Calculated properties

InCuPt2 (P4/mmm), (110)-oriented single crystal, current in the (110) plane at 90° to [001], completely diffuse boundary scattering at the surfaces by r2SCAN + a Boltzmann size-effect model (remark: not checked against measurements; its bulk resistivity comes from a calculation that missed its lab check) => resistivity of a 5 nm wide square wire at 295 K 45.3 μΩ-cm, resistivity of a 10 nm wide square wire at 295 K 27.6 μΩ-cm, resistivity of a 20 nm wide square wire at 295 K 18.3 μΩ-cm
Ru(CH3)F4 adsorbed on Ru(0001) by RPBE//rev-vdW-DF2 (remark: the same calculation in rev-vdW-DF2 missed its lab check; some starts fell apart, so it may be short-lived) => E_form using solid Ru and CH4, HF and H2 gases as references 1.99 eV
4H-SiC (P63mc), Al on Si's site, on the hexagonal site of Si, net spin 1 μB at charge 0 and 0 μB at charge -1 by DD-r2SCAN (remark: such values missed their lab check) => vertical emission energy for radiative capture of an electron by the defect in charge state 0 3.00 eV, optical ionization energy (vertical) for hole detrapping from charge 0 0.51 eV
amorphous InGaZnO4 cooled from the melt at 3 K/ps, Ga atom (neighbours O at 1.82, 1.86 and 1.86 Å; nearest metal Zn at 2.96 Å; 2.03 Å from the defect) with the most spin in its sphere at an O vacancy holding one H (charge 0; as H on metal; the missing O was bonded to 1 In, 1 Ga and 1 Zn; nearest metals Ga at 2.0 Å, In at 2.0 Å, Zn at 2.1 Å, Zn at 2.8 Å and Ga at 3.0 Å) by HSE06 on r2SCAN geometries (remark: not checked against measurements; a learned potential made the glass; it may ionize in a larger cell; this method's Ga and In couplings were 30 to 70% too small in two measured radicals; the isotropic part lacks core polarization; this form is never the stable one in HSE06) => A_iso(⁶⁹Ga) 1561 MHz, ⁶⁹Ga principal hyperfine coupling (smallest in magnitude) 1505 MHz, intermediate-magnitude ⁶⁹Ga A-tensor principal component 1509 MHz, largest-magnitude ⁶⁹Ga A-tensor principal component 1668 MHz
atomic phosphorus adsorbed as a layer on Al/Rh-terminated RhAl(110), in-plane cell area 1.01 nm² by RPBE//rev-vdW-DF2 (remark: not checked against measurements) => average formation energy per adsorbate at a coverage of 13.8 nm⁻², relative to gas-phase PH3 and H2 -0.24 eV, average formation energy per adsorbate at a coverage of 14.8 nm⁻², relative to gas-phase PH3 and H2 -0.17 eV, average formation energy per adsorbate at a coverage of 15.8 nm⁻², relative to gas-phase PH3 and H2 -0.10 eV
isolated neutral O–Ne atom pair, lowest electronic state found, classical scattering, repulsive part of the potential, vs. center-of-mass energy by scalar-relativistic r2SCAN (remark: not checked against measurements) => diffusion cross-section Q⁽¹⁾ at E = 100 eV 1.49 Å², diffusion cross-section Q⁽¹⁾ at E = 300 eV 0.815 Å², diffusion cross-section Q⁽¹⁾ at E = 1000 eV 0.354 Å², diffusion cross-section Q⁽¹⁾ at E = 3000 eV 0.127 Å²
polar Pca2₁ phase of Hf0.5Zr0.5O2 with 12.5 cat.% Sc and compensating vacancies on 3.12% of O sites, fully relaxed, one Hf14Zr14Sc4O62 special quasirandom structure (SQS), single-domain, x_1 along the long axis and x_3 along P, with P referenced to fluorite by GGA-PBEsol (remark: not checked against measurements) => second-order elastic constant C44 63 GPa, second-order elastic constant C55 56 GPa, second-order elastic constant C66 86 GPa
orthorhombic tritantalum pentanitride, H_N, site 8f (3 × Ta, mean bond length 2.01 Å) by HSE06 + a hydrogenic model with r2SCAN's band mass => transition level ε(2+/+) measured from the VBM 2.26 eV, transition level ε(2+/+) measured down from the CBM 0.01 eV, transition level ε(+/0) measured from the VBM 2.27 eV, transition level ε(+/0) measured down from the CBM 0.00 eV
the reaction CHNH2* → CHNH* + H* on Si/Ti-terminated C54-TiSi2(131) (axes a < b < c) by r2SCAN+rVV10//rev-vdW-DF2 (remark: not checked against measurements) => reaction energy with each species adsorbed separately -0.04 eV
clean (100) surface of TiN, surface Ti atom (bonded to 5 N, and to S of the adsorbate; 0.1 Å below the adsorbate-free surface's top heavy atom) beside intact adsorbed EtSH, adsorbed at a surface density of 0.86 × 10¹⁴ per cm² by RPBE ΔSCF on r2SCAN+rVV10 geometries (remark: its lab check passed, but had no case like this; its calibration, in a metal, may not carry over) => titanium 2p3/2 electron binding energy below the Fermi level after calibration against a single experimental peak 454.81 eV
RhH(PF3)4/H2O2 thermal ALD process for Rh on Rh(111), doses: 10 Pa for 2 s then 100 Pa for 10 s, with 5 s purges by a mean-field microkinetic model on RPBE//rev-vdW-DF2 (worse than guessing on published processes) (remark: this model missed its lab check; no growth of Rh, with solid RhO2 favoured; that may be false, as this functional puts deposition too far uphill) => net Rh GPC at 200 °C 0.00 atoms/nm², net Rh GPC at 300 °C 0.00 atoms/nm²
wurtzite GaN (P63mc), Ge on Ga's site, in its lowest form at each charge by r²SCAN (remark: not checked against measurements) => lowest principal elastic dipole moment at charge +1 and EF = Ev (positive sign: defect expands the lattice) -2.6 eV, elastic dipole P_mid (intermediate eigenvalue, positive for outward expansion of the crystal), charge +1, EF = VBM 0.4 eV, maximum eigenvalue of the elastic dipole tensor Pij for q = +1 and EF = E_VBM (positive = expansive) 0.4 eV
perovskite-structured NdGaO3, space group Pnma, zero stress, pseudocubic axes with a ≤ b ≤ c by LDA (remark: the same calculation in r2SCAN+rVV10 missed its lab check) => soft phonon frequency for polarization along a 185 cm^-1, soft-mode frequency (E ∥ b) 180 cm^-1, c-axis soft-mode frequency 180 cm^-1, soft-mode share of the a-axis lattice permittivity 0.26, soft-mode fraction of the ionic dielectric constant along b 0.11, ratio of the soft-mode dielectric strength to the ionic permittivity along c 0.11
methylated a-SiO2 (SiOCH model) with 2.8 Si-CH3 and 1.4 OH per nm², TiBr4 adsorbed, A = 1.45 nm² per cell by transition-state theory on r2SCAN+rVV10 (remark: not checked against measurements; one patch of a glass that a learned potential made; the slab may have a lower form) => Arrhenius activation energy of molecular desorption at 250 °C 0.46 eV, log10 of the pre-exponential factor for molecular desorption in s⁻¹ at 250 °C 17.5, decadic logarithm of the molecular desorption rate constant in s⁻¹ at 150 °C 11.9, decadic logarithm of the molecular desorption rate constant in s⁻¹ at 250 °C 13.0
niobium metal (Im-3m), under (123)[-1-11] shear, all other stress components relaxed by r²SCAN => relative volume change at 1.4% shear strain 0.0 %
solid In(acac)(Me)2, molecular crystal, space group P-1, 2 formula units per primitive cell by r2SCAN+rVV10//rev-vdW-DF2 (remark: the same calculation in rev-vdW-DF2 missed its lab check on differences between like compounds) => magnitude of the static lattice energy (vibrations neglected) 107.0 kJ/mol, molar sublimation enthalpy Δ_subH_m(298 K) 100.7 kJ/mol
amorphous In-Ga-Zn oxide (In:Ga:Zn = 4:2:3), nearest metal to an H on metal at an O vacancy holding one H (charge +1) by r²SCAN (remark: such values missed their lab check; a learned potential made the glass; some sites include a lasting rearrangement of the glass) => largest magnitude of the ⁷¹Ga quadrupole coupling constant C_Q over 7 sites where the metal is Ga 27.0 MHz, SD (1σ) of absolute ⁷¹Ga C_Q values (7 Ga sites) 6.4 MHz
H3O⁺-promoted hydrolysis of the Ge–O bond of the SiGe oxide model cluster Ge(OH)3-OSi(OH)3 in water, extra explicit waters: 3, etchant: 1 M, mechanism: associative by ωB97M-V/SMD//B3LYP-D4 (remark: this method missed its lab check; probably too high, as the hydronium must stay beside the bond) => ΔE_elec of the product complex vs. separated reactants -44.8 kJ/mol
monoclinic HfO2 (P21/c), C on O's site next to Mg on Hf's site, charge +2, at a 3-fold site of O, C1 symmetry, local vibrational mode: the 3rd highest of 3 by r²SCAN (remark: its lab check passed, but had no case like this; may lie within the host's longitudinal optical band) => change in harmonic wavenumber when the defect's carbon-12 atom is replaced by carbon-13 -6.9 cm^-1
wurtzite zinc(II) oxide, Na_Zn, charge -1, atom: Zn with 4 O at 1.91 to 1.99 Å, 3.2 Å from the defect by r²SCAN => net Bader charge on Zn in the ground state 1.27 e, Bader charge difference Δq of Zn (defective minus pristine crystal) 0.00 e
organosilicate glass (SiCOH) with CH3/Si = 2/3 (Si27C18O45H54 model), reaction Si-O + HCl → Si-Cl + H-O of one molecule with one Si-O bond, for one reaction site picked to give a low-energy product, where O joining 2 Si at 140° is displaced from Si bonded to 3 O and 1 C, breaking a 1.64 Å bond by r2SCAN+rVV10 (remark: this method missed its lab check on reaction energies; the glass is a bond-switching model) => reaction energy relative to the gas-phase molecule and the pristine glass (negative = exothermic) -0.25 eV
hydrogenated amorphous Si network (H12Si108) in which 10% of the atoms are H, reaction Si-Si + H2O → Si-OH + H-Si of one molecule with one Si-Si bond, lowest-lying among such bonds considered by r2SCAN on r2SCAN+rVV10 geometries (remark: barely checked against measurements; a learned potential made the glass; some cells of the glass have a lower form; probably about 0.2 eV too low, to judge by coupled cluster on molecules) => relative TS energy ΔETS (w.r.t. the gas-phase reactant and guest-free glass) 0.79 eV
W on Ga's site with added F near the interface of amorphous SiO2 on amorphous InGaZnO4 (model 2), 4.0 Å into the amorphous InGaZnO4 from interface 1 by HSE (remark: one site in one model; includes a wider rearrangement of the stack; an unsure charge correction; not checked against measurements) => DFT reaction energy of passivation against F2 molecules, EF at mid-gap in amorphous InGaZnO4 (negative values exothermic) -2.23 eV, energy change on passivation from HF, evolving 1/2 H2, with the Fermi level at midgap of amorphous InGaZnO4 (exothermic < 0) 0.67 eV
organosilicate glass (SiCOH) with one methyl group to three Si (modelled as Si30C10O55H30), one CO2 molecule, at one cell's bottleneck, in a ring of 11 Si and 11 O atoms, centred 2.1 Å from the nearest atom of the undisturbed glass, closest contact O to H 2.34 Å by PBE0-D3(BJ) on r2SCAN+rVV10 geometries (remark: not checked against measurements; the glass is a bond-switching model) => bottleneck energy of the easiest permeation path through the glass, relative to the permeant in vacuum 0.38 eV, migration energy Em (deepest site to the peak of the lowest-barrier path across the glass) 0.79 eV